First-principles data

Crystal, Symmetry, System, Functional, Remark, Result, experimental value
monoclinic TaNbV2O10, "Pm, monoclinic", -, DFT-PBEsol, -, effective mass of electrons 0.81 m_e, -
rhombohedral Al2NP, "R-3m, rhombohedral", -, BLYP, -, D(E) averaged from about 0.2 eV below to about 0.2 eV above EF 0.191 states/eV per atom; ⟨vF⟩ 7.761 10⁵ m/s, -
cubic CaHg3, "Pm-3m, cubic", -, PET-OMat-S (machine-learned potential), -, volume 26.2 Å^3/atom, -
LaYAl2O6, P4/mmm, -, DFT-PBE, -, formation energy per atom -3.21 eV atom⁻¹, -
Cr6PAs5, R32, -, DFT-PBEsol, -, net magnetization 1.08 μ_B/atom, -
tetragonal Li4CaN2, "I4_1/amd, tetragonal", (001) in-plane biaxial strain of +2.4%, DFT-PBEsol, -, lattice parameter a 3.828 Å; c-axis lattice parameter 25.03 Å; ρ 1.736 g/cc; average nearest-neighbor distance 2.036 Å; shortest Li–neighbor distance in the first coordination shell 1.914 Å; longest Li bond length in the first coordination shell 2.172 Å, -
PbSb2Te4, -, 2D form, DFT-r2SCAN, -, computed smallest valence-to-conduction band gap at the same k-point 1.208 eV, -
rhombohedral YInAl2N4, "R3m, rhombohedral", -, DFT-PBEsol, -, volume 10.9 Å^3/atom, -
Zr2Ti3N5, R-3m, at 3 GPa, DFT-PBE, -, D(E) averaged from about 0.2 eV below to about 0.2 eV above EF 0.388 states/eV per atom, -
Ba2ZrTiO6, Fm-3m, -, SevenNet-0 (machine-learned potential), -, min. optical phonon freq. at Γ (imag. as negative) 88.70 cm⁻¹, -
tetragonal ordered TlCl0.5Br0.5, "P4mm, tetragonal", -, AM05, doubtful, hole eff. mass (directional harmonic avg.) 0.452 m_e, -
rhombohedral W3Ti, "R-3m, rhombohedral", fixed W3Mo cell, DFT-PBEsol, doubtful, free-carrier plasma energy averaged over all directions 6.624 eV; c-axis unscreened plasma energy 6.968 eV, -
Ta3VO10, Amm2, -1.6% biaxial strain in the (001) plane, DFT-r2SCAN, -, longest Ta bond length in the first coordination shell 2.001 Å; strain along the (001) plane normal 1.085 %, -
Cd3S2Se, Cm, -, PBE0@PBE, -, computed smallest valence-to-conduction band gap at the same k-point 2.424 eV, -
CuAu-type In0.5Ga0.5P, -, -, DFT-PBEsol, -, computed smallest valence-to-conduction band gap at the same k-point 0.705 eV, "In0.5Ga0.5P (alloy, F-43m): band gap 1.9 eV (298 K, direct, random alloy (disordered Ga/In))"
cementite (Fe3C), "Pnma, orthorhombic", -, WC, doubtful: it includes the strain energy of another functional's geometry, formation energy per atom 0.01 eV atom⁻¹, "formation enthalpy 21 kJ/mol, or 0.0544 eV/atom (cementite)"
trigonal Ru3Ir2Co, "P-3m1, trigonal", "+1.5% [0001] uniaxial strain, lateral dimensions fixed", DFT-PBEsol, -, D(E) averaged from about 0.2 eV below to about 0.2 eV above EF 1.069 states/eV per atom; near-EF spin polarization -8.81 %; maximum local spin moment 1.370 μ_B; E_strain 5.571 meV/atom; uniaxial tensile stress (negative in compression) 9.176 GPa, -
B1 PbSe, -, -, PW91, -, computed smallest valence-to-conduction band gap at the same k-point 0.566 eV, "smallest direct gap 0.29 eV (rocksalt, 300 K, direct)"
orthorhombic Mn7Co, "Pmmm, orthorhombic", -, vdW-DF-C09, -, computed energy gap 0.00 eV, -
tetragonal Na2MnZnSb2, "P-4m2, tetragonal", -, DFT-PBE, -, volume 24.5 Å^3/atom, -
Co2PtSi6, Immm, -, DFT-r2SCAN, doubtful: it includes the strain energy of another functional's geometry, formation energy per atom -0.41 eV atom⁻¹, -
Sn2S3Se, P3m1, on the lattice of W2S3Se, PBE+D3(BJ), -, D(E) averaged from about 0.2 eV below to about 0.2 eV above EF 0.471 states/eV per atom, -
α-SnO, "P4/nmm, tetragonal", (001) in-plane biaxial strain of -2.25%, DFT (LDA), -, "D(E) averaged from about 0.2 eV below to about 0.2 eV above EF 0.059 states/eV per atom; E_strain 10.11 meV/atom; average in-plane normal stress (+ tensile, − compressive) -4.279 GPa", -
orthorhombic Ni3GeSi2, "Pmm2, orthorhombic", -, MACE-MPA-0 (machine-learned potential), -, elastic tensor component C44 85.18 GPa; VRH Poisson's ratio 0.332, -